At the hybrid DFT (HSE06) level, CsTl4I5 in Immm shows a calculated bandgap energy of 3.23 eV.

At the PET-OMAD-S (machine-learned potential) level, a Sb dopant on a Pb site in PbCdSn2Se4 (lead cadmium tin selenide) in No. 2 (1 out of 4) shows a ΔE_sub of 0.79 eV.

According to DFT (r2SCAN), the V-Mn-Al compound VMn2Al5 in No. 139 (remark: doubtful: it includes the strain energy of another functional's geometry) has a formation energy from the elements of -0.30 eV/atom.

At the DFT (PBEsol) level, a neutral C monovacancy (next to 1 Cr and 5 Ti) in CrTi3C2N2 in No. 99 (supercell of 32 atoms) shows a DOS within ~0.4 eV of EF of 0.383 states/eV per atom, a degree of spin polarisation around EF of -1.53 %, a M_tot per cell of 0.695 Bohr magnetons and a largest single-site spin moment (m_max) of 1.888 Bohr magnetons.

According to DFT (r2SCAN), the Au-In-Ga compound Au7In2Ga2 in No. 12 (remark: doubtful: it relaxed to a cell whose proportions differ from the given one's by over 8%) has a Debye temperature from elastic constants of 162.4 K.

According to MVS, Rh8In in I4/mmm has a calculated bandgap energy of 0.00 eV.

According to DFT (r2SCAN), a (110) slab of Nb-Ni-Sn compound NbNiSn in No. 216 (slab thickness = 12.6 Å) has a calculated bandgap energy of 0.00 eV.

At the r2SCAN+SOC level, a (110) slab of Sc-Pt-Pd-In compound ScPtPdIn in No. 216 (slab thickness = 6.9 Å) shows a DOS within ~0.2 eV of EF of 0.519 states/eV per atom.

At the HSE06+D3 level, a sheet of MoSSe in R3m (2 layers) shows a mean nearest-neighbor separation of 2.427 angstrom, a thickness between the outermost atoms of 9.533 angstrom and a mean interlayer d-spacing of 6.274 angstrom.

According to DFT (PBEsol), a (110) slab of Ti-Cu compound Ti3Cu2 in No. 139 (slab thickness = 8.7 Å) has an electron work function of 4.29 eV.

At the DFT (r2SCAN) level, a (010) slab of SrPb4Se5 (strontium lead selenide) in No. 71 (slab thickness = 6.1 Å) shows an ionization energy of 4.46 eV.

At the DFT (PBEsol) level, a (100) slab of LaCu2P2 (lanthanum copper phosphide) in No. 129 (slab thickness = 4.2 Å) shows a calculated bandgap energy of 0.00 eV.

At the B1WC level, CdAl4Sb2As2Se in No. 6 shows a calculated bandgap energy of 1.49 eV.

According to WC, the (010) surface of PbSnS2 in Pmmn (8.8 Å film) has an EA of 3.65 eV.

At the DFT (PBEsol) level, ZrNbNiSi2 (zirconium niobium nickel silicide) in No. 12 shows a formation energy from the elements of -0.89 eV/atom.

According to DFT (PBEsol), a (100) slab of Mg-Pt-In compound MgPt2In in No. 139 (slab thickness = 10.4 Å) has an electron work function of 4.24 eV.